DFT results

| Compound | Space group | Theory | Modulus of rigidity [GPa] | Elastic modulus [GPa] |
|---|---|---|---|---|
| monoclinic SnPO₄ | P2₁/c | r²SCAN | 42 | 100 |